[PET-MAD-S 1.6 (machine-learned potential)] orthorhombic TiPt4Al (Cmmm, no. 65), +2% biaxial strain in the (001) plane (remark: without LO-TO splitting): highest optical phonon frequency at Γ = 361 cm^-1
[DFT-r2SCAN] Heusler YPd2Sn (remark: doubtful: differences from other cells or methods may come from unequal k-meshes, smearings or other settings; without LO-TO splitting): highest optical phonon frequency at Γ = 171 cm^-1
[WC] rhombohedral BaCaS2 (R-3m, no. 166), -0.8% biaxial strain in the (0001) plane (remark: without LO-TO splitting): highest optical phonon frequency at Γ = 250 cm^-1
[DFT-HSE06] orthorhombic MoPt3 (Pmmn, no. 59) (remark: without LO-TO splitting): highest optical phonon frequency at Γ = 193 cm^-1
[Stillinger-Weber (force field)] rhombohedral Cd6S3Se2Te (R3m, no. 160) (remark: without LO-TO splitting): highest optical phonon frequency at Γ = 364 cm^-1
[GAM] monoclinic BaCaNi (P2_1/m, no. 11), +2% uniaxial strain along [100] (remark: without LO-TO splitting): highest optical phonon frequency at Γ = 170 cm^-1
[SOGGA] cubic cuprous oxide (Pn-3m, no. 224), +4.5% shear strain between [110] and [001] (remark: without LO-TO splitting): highest optical phonon frequency at Γ = 667 cm^-1 [experiment: unstrained Cu2O (Pn-3m): highest zone-centre phonon = 79 meV (Γ4- (Γ15-) mode)]
[DFT-PBEsol] tetragonal Zn2GeSiN4 (I-42m, no. 121), -3% uniaxial strain along [001], other dimensions held (remark: without LO-TO splitting): highest optical phonon frequency at Γ = 807 cm^-1
[DFT-r2SCAN] PdPt2Bi2 (R-3m), +2% biaxial strain in the (0001) plane (remark: without LO-TO splitting): highest optical phonon frequency at Γ = 165 cm^-1
[PET-MAD-S 1.6 (machine-learned potential)] rhombohedral Ti2Ru3P2 (R3m, no. 160) (remark: without LO-TO splitting): highest optical phonon frequency at Γ = 333 cm^-1
[DFT-PBEsol] Sr6SnS8 (Fm-3m), on the lattice of Ca6SnS8 (remark: without LO-TO splitting): highest optical phonon frequency at Γ = 309 cm^-1
[DFT-HSE06] W2TiSiC4 (P3m1), +2% biaxial strain in the (0001) plane, other dimensions held (remark: without LO-TO splitting): highest optical phonon frequency at Γ = 703 cm^-1